Simulation summary

Task: estimate the HSE06-D3(BJ)//r2SCAN+rVV10 result for the reaction Mg(C5H5)2(g) + H* → MgC5H5* + C5H6(g) (exchange with a surface group; the molecule's C atom bonds to the surface group's H atom, and the rest of the molecule stays on the surface) at a surface N adatom on H-covered Al0.25Ga0.75N(0001) surface with (2×2) periodicity and N adatoms (1.04 nm² cell) (remark: not checked against measurements; one random arrangement of the alloy).
Answer: E_rxn (separated products vs. separated reactants) 0.53 eV, E(adsorbed products) − E(separated reactants), before desorption -0.25 eV and energy required to desorb the gaseous product 0.78 eV

Q: What does rev-vdW-DF2//r2SCAN+rVV10 give for the reaction La(acac)2* + Cl* + Hacac(g) → La(acac)3* + HCl(g) at a top La atom (originally bonded to 8 Cl) on LaCl3(10-10) (1.96 nm² cell) (remark: not checked against measurements)?
A: The ligand-uptake reaction energy is 0.26 eV.

Q: What does r²SCAN give for a Zn atom (bonded to 4 O; to 5 O without the defect; 2.10 Å from the defect) at an O vacancy (charge 0; the missing O was bonded to 2 In and 2 Zn; nearest metals Zn at 2.1 Å, In at 2.3 Å, Zn at 2.3 Å, In at 2.5 Å and Zn at 2.9 Å) in amorphous indium gallium zinc oxide with an atomic ratio of In:Ga:Zn = 5:1:6 (remark: not checked against measurements; a learned potential made the glass; it may ionize in a larger cell; with the core hole its sign may differ)?
A: The initial-state Zn 1s core-level shift (CLS) from the mean Zn binding energy in the defect-free film is 0.63 eV and the change in the atom's initial-state Zn 1s binding energy on introducing the defect is 0.83 eV.

Task: estimate the LAK + Landauer transport result for substitutional B (Si site) at the (110) twin boundary of NiSi in the MnP structure (2.94 solute atoms per nm²) (remark: the same calculation in r2SCAN missed its lab check on pure metals' clean boundaries; may not be converged).
Answer: impurity-induced excess boundary resistance (resistance × area) 0.1 fΩ m², resistance–area product (RA) 1.28 fΩ m², mean electron reflectivity 43.5 % and ballistic Landauer conductance per unit area 0.3390 ×10¹⁵ S/m²

Task: estimate the r²SCAN result for Si3Ge in the P-4m2 structure with 0.694% substitution of Si by As (2.5×10²⁰ cm⁻³) (ordered alloy, periodic array of neutral dopants, site beside 2 Si and 2 Ge, at the undoped r2SCAN lattice, site symmetry mm2, no spin-orbit coupling) (remark: not checked against measurements; another form is close in energy, and other methods may prefer it; the sampled k-points may miss some valleys).
Answer: EF − EC 0.251 eV

Task: estimate the HSE06 result for C_Si–V_Si in zinc-blende Si0.5Ge0.5 (an ordered alloy, charge -1, spin 1/2, about Cs symmetry, nucleus: Si with 4 Ge at 2.40 to 2.45 Å, 4.33 Å from the atom with the most spin, mean of 2 alike) (remark: the ground state is unsure; may be spin-contaminated; the isotropic part lacks core polarization).
Answer: Fermi-contact hyperfine coupling a for silicon-29 -28.7 MHz and anisotropic part b of the silicon-29 hyperfine interaction (where A∥ = a + 2b) -4.71 MHz

Task: estimate the HSE06 result for polar orthorhombic (Pca21) HfO2 with Sm on 12.5% of the cation sites and compensating vacancies on 3.12% of the O sites (stress-free, one quasi-random Hf28Sm4O62 cell, single domain, axis 1 the long one and 3 along the polarization as counted from fluorite) (remark: not checked against measurements).
Answer: stiffness matrix element C44 80 GPa, stiffness matrix element C55 58 GPa and stiffness matrix element C66 101 GPa

Task: estimate the B3LYP-D4/C-PCM result for the aqueous cleavage of the Si-O bond of Si(OH)2-O in the ring Si(OH)2O(SiH2O)2 (a cluster model of strained SiO2) by F⁻ (3 further explicit waters, etchant at 1 mol/L, associative path) (remark: this method missed its lab check).
Answer: free energy difference at 25 °C between the two points that fix the ωB97M-V barrier (upper minus lower) 52.1 kJ mol⁻¹